Calculated properties

Within PBE0-D3(BJ)//ωB97X-D3(BJ), the gas-phase dissociative ionization e⁻ + AlH2(iPr) → AlH(iPr)⁺ + H + 2 e⁻ (remark: not checked against measurements) is found to have a thermochemical threshold Eth(0 K) of 9.85 eV.
Within ωB97M-V//ωB97X-D3(BJ), the H-loss channel forming SnI2⁻ in DEA to gaseous SnHI2 (remark: not checked against measurements) is found to have a thermochemical threshold Eth(0 K) of -0.69 eV.
Within ωB97M-V//ωB97X-D3(BJ), the S-loss channel forming MoF3⁻ in DEA to gaseous MoSF3 (remark: not checked against measurements; a ground state's spin is unsure) is found to have a thermochemical threshold Eth(0 K) of 2.43 eV.
Within ωB97M-V//ωB97X-D3(BJ), electron-impact cracking of CH3F gas to CH2F⁺ + H + 2e⁻ is found to have a thermochemical threshold Eth(0 K) of 13.22 eV.
Within r2SCAN-D4//ωB97X-D3(BJ), the gas-phase ion-pair formation e⁻ + TiCl2(NMe2)2 → TiCl(NMe2)2⁺ + Cl⁻ + e⁻ (remark: not checked against measurements) is found to have a thermochemical threshold Eth(0 K) of 7.46 eV.
Within B2GP-PLYP-D3(BJ)//ωB97X-D3(BJ), the formation of the CH3⁺/CF3CH2⁻ ion pair in electron collisions with free CF3CH2CH3 molecules (parent molecule: 1,1,1-trifluoropropane) (remark: not checked against measurements) is found to have a thermochemical threshold Eth(0 K) of 12.27 eV.
Within r2SCAN-D4//ωB97X-D3(BJ), the Cl-loss channel forming InCl(OSiH3)⁻ in DEA to gaseous InCl2(OSiH3) (remark: not checked against measurements) is found to have a thermochemical threshold Eth(0 K) of 0.40 eV.
the gas-phase dissociative electron attachment e⁻ + SeMe → Se + CH3⁻ was studied in PBE0-D3(BJ)//ωB97X-D3(BJ) (remark: not checked against measurements), where its thermochemical threshold Eth(0 K) equals 2.81 eV.
Within PBE0-D3(BJ)//ωB97X-D3(BJ), the gas-phase dissociative electron attachment e⁻ + SiH(NHMe) → SiH + NHMe⁻ (remark: not checked against measurements) is found to have a thermochemical threshold Eth(0 K) of 3.91 eV.
Within ωB97M-V//ωB97X-D3(BJ), the gas-phase dissociative ionization e⁻ + HfH(NMe2)2 → Hf(NMe2)2⁺ + H + 2 e⁻ (remark: not checked against measurements) is found to have a thermochemical threshold Eth(0 K) of 8.82 eV.
the gas-phase dissociative ionization e⁻ + ScH2(OH) → ScH2⁺ + OH + 2 e⁻ was studied in B2GP-PLYP-D3(BJ)//ωB97X-D3(BJ) (remark: not checked against measurements; a ground state's spin is unsure), where its thermochemical threshold Eth(0 K) equals 12.42 eV.
electron-impact cracking of TiClBr gas to TiCl⁺ + Br + 2e⁻ was studied in r2SCAN-D4//ωB97X-D3(BJ) (remark: not checked against measurements), where its thermochemical threshold Eth(0 K) equals 11.54 eV.
Within r2SCAN-D4//ωB97X-D3(BJ), the gas-phase dissociative ionization e⁻ + Ga(NHMe)3 → Ga(NHMe)2 + NHMe⁺ (rearranged) + 2 e⁻ (remark: not checked against measurements) is found to have a thermochemical threshold Eth(0 K) of 9.38 eV.
Within r2SCAN-D4//ωB97X-D3(BJ), the electron-attachment-induced cleavage of vapor-phase PbI4 into neutral PbI3 and the atomic iodine anion (remark: not checked against measurements) is found to have a thermochemical threshold Eth(0 K) of -1.56 eV.
the Br-loss channel forming SrBr⁻ in DEA to gaseous SrBr2 was studied in ωB97M-V//ωB97X-D3(BJ) (remark: not checked against measurements), where its thermochemical threshold Eth(0 K) equals 3.09 eV.
the reaction CoI(CO)(g) + e⁻ → CoI⁺(g) + CO(g) + 2e⁻ was studied in CCSD(T)//ωB97X-D3(BJ) (remark: not checked against measurements), where its thermochemical threshold Eth(0 K) equals 10.14 eV.
Within B2GP-PLYP-D3(BJ)//ωB97X-D3(BJ), the gas-phase dissociative electron attachment e⁻ + Y(SiH3)Cl2 → YCl2 + SiH3⁻ (remark: not checked against measurements) is found to have a thermochemical threshold Eth(0 K) of 1.14 eV.
the O-loss channel forming IrOI⁻ in DEA to gaseous IrO2I was studied in B2GP-PLYP-D3(BJ)//ωB97X-D3(BJ) (remark: not checked against measurements; a ground state's spin is unsure; spin-contaminated), where its thermochemical threshold Eth(0 K) equals 3.02 eV.
Within r2SCAN-D4//ωB97X-D3(BJ), electron-impact cracking of AlCl(OH) gas to Al(OH)⁺ + Cl + 2e⁻ (remark: not checked against measurements) is found to have a thermochemical threshold Eth(0 K) of 12.03 eV.
the gas-phase ion-pair formation e⁻ + GaCl(NH2)2 → Ga(NH2)2⁺ + Cl⁻ + e⁻ was studied in r2SCAN-D4//ωB97X-D3(BJ) (remark: not checked against measurements), where its thermochemical threshold Eth(0 K) equals 7.67 eV.
Within ωB97M-V//ωB97X-D3(BJ), the gas-phase dissociative ionization e⁻ + GeH3(SMe) → GeH2(SMe)⁺ + H + 2 e⁻ (remark: not checked against measurements) is found to have a thermochemical threshold Eth(0 K) of 10.40 eV.
Within ωB97M-V//ωB97X-D3(BJ), the gas-phase ion-pair formation e⁻ + InMe(NCO) → In(NCO)⁻ + CH3⁺ + e⁻ (remark: not checked against measurements) is found to have a thermochemical threshold Eth(0 K) of 9.78 eV.
the electron-attachment-induced cleavage of vapor-phase BOF into neutral BF and the atomic oxygen anion was studied in CCSD(T)//ωB97X-D3(BJ) (remark: not checked against measurements), where its thermochemical threshold Eth(0 K) equals 5.89 eV.
Within ωB97M-V//ωB97X-D3(BJ), electron-impact production of H⁺ from gaseous CdH with neutral Cd and 2 free electrons in the final state (remark: not checked against measurements) is found to have a thermochemical threshold Eth(0 K) of 14.27 eV.